Formula	System	Theory	Remark	Result
(101)-oriented alpha-cristobalite SiO2 with a silanol number of 4.9 OH/nm2 (all single silanols)	reaction O-H* + SiH2I2 → O-SiHI2* + H2 (first ligand exchange), calculated in a cell of 1.63 square nanometers	r²SCAN+rVV10	-	highest occupied level of the slab relative to the vacuum level before the reaction -8.31 eV; position of the initial slab's lowest empty electronic state relative to E_vac -1.60 eV; μz(TS) − μz(initial surface) per cell with z pointing out of the surface -0.11 e Å
a-Si3N4 surface at coverages of 4.3 nm⁻² for NH2 and 4.3 nm⁻² for NH	etch step (*N)3Si(NH2) + HCl(g) → (*N)3SiCl + NH3(g) (HCl replacing NH2), Si site with initial Si-N bond lengths of 1.72, 1.75, 1.77 and 1.77 Å, cleavage of the 1.72 Å bond, 1.16 nm² surface cell	r²SCAN+rVV10	one patch of a glass that a learned potential made; one site of one small amorphous model; the surface is metastable, as it has a lower form	highest occupied level of the slab relative to the vacuum level before reaction -4.52 eV; lowest unoccupied orbital energy of the initial slab on the absolute vacuum scale -0.78 eV
(2×1)-reconstructed Si(100) carrying one H on every dimer atom	simulation cell with a 1.18 nm² cross-section parallel to the surface	r²SCAN+rVV10	-	highest occupied energy level of the slab with respect to vacuum -5.22 eV; conduction band edge position of the slab vs. vacuum -3.77 eV
aminated monoclinic HfO2(001), with 3.8 bridging NH2 and 3.8 bridging OH per nm², after replacing 2.8 NH2 per nm² by Br	1.05 nm² cell	r²SCAN+rVV10	the starting surface has a lower form	highest occupied energy level of the slab with respect to vacuum -7.00 eV; conduction band edge position of the slab vs. vacuum -2.98 eV